| Compound | Symmetry | System | Functional | Result |
|---|---|---|---|---|
| FeCoGa2 | P4/mmm | -3.6% uniaxial strain along [110], other dimensions held | MACE-MPA-0 (machine-learned potential) | energy relative to the unstrained cell 14.40 meV/atom; uniaxial stress, positive in tension -11.18 GPa |
| I1 K10 N3 | P-6m2 | +3.6% uniaxial strain along [0001], other dimensions held | revPBE | energy relative to the unstrained cell 3.417 meV/atom; uniaxial stress, positive in tension 0.754 GPa |
| Janus SnSSe | P3m1 | -0.8% biaxial strain in the (0001) plane | PBE+D3(BJ) | energy relative to the unstrained cell 1.299 meV/atom; mean in-plane stress, positive in tension -1.069 GPa |
| Fe4 Ni3 | Immm | -3.6% biaxial strain in the (001) plane | MEAM (force field) | energy relative to the unstrained cell 35.11 meV/atom; mean in-plane stress, positive in tension -13.93 GPa |
| IrPtNi2Si4 | Pm | +2% biaxial strain in the (100) plane | MACE-MPA-0 (machine-learned potential) | energy relative to the unstrained cell 8.462 meV/atom; mean in-plane stress, positive in tension 4.863 GPa |
| half-Heusler titanium nickel stannide | - | +2.25% biaxial strain in the (001) plane | PBE | energy relative to the unstrained cell 12.26 meV/atom; mean in-plane stress, positive in tension 5.001 GPa |
| NbVNi6 | C2/m | +1% uniaxial strain along [001] | MACE-MPA-0 (machine-learned potential) | energy relative to the unstrained cell 0.671 meV/atom; uniaxial stress, positive in tension 1.832 GPa |
| Pb1 S1 Sn1 Te1 | C2/m | -1% uniaxial strain along [010] | PBE | energy relative to the unstrained cell 0.496 meV/atom; uniaxial stress, positive in tension -0.523 GPa |
| Co4 Ni1 Si10 | I4/mmm | -1% biaxial strain in the (110) plane | PBEsol | energy relative to the unstrained cell 1.695 meV/atom; mean in-plane stress, positive in tension -2.194 GPa |
| ThRu2 | Fd-3m | +2% biaxial strain in the (001) plane | PBEsol | energy relative to the unstrained cell 1.382 meV/atom; mean in-plane stress, positive in tension 0.905 GPa |
| O6 Si1 Sn1 Zn2 | R3 | +3% biaxial strain in the (0001) plane, other dimensions held | rigid-ion Morse (force field) | energy relative to the unstrained cell 23.68 meV/atom; mean in-plane stress, positive in tension 11.33 GPa |
| CdZnO2 | Cm | +1.12% shear strain between [010] and [100] | WC | energy relative to the unstrained cell 0.095 meV/atom; shear stress 0.193 GPa |